crystal & case & theory & smallest Cl–Ta–Cl bond angle [deg] & largest Cl–Ta–Cl bond angle [deg] \\
\hline
gaseous TaCl3Br2 & name: dibromotrichlorotantalum & ωB97X-D3(BJ) & 90 & 180 \\